Q: What does r2SCAN+rVV10 with HSE06 band edges give for a P63/m Ba4Ta2O9(10-10)/Pmc21 ScAlN2(010) [wurtzite (10-10)] heterostructure?
A: The VBO (film − the substrate) is -1.03 eV and the CBO (film − the substrate) is 0.362 eV.

Task: estimate the r2SCAN+rVV10 with HSE06 band edges result for a R-3m RbLaO2(10-14)/I-42d CuBSe2(101) heterostructure.
Answer: VBO (film − the substrate) -1.28 eV and CBO (film − the substrate) 1.13 eV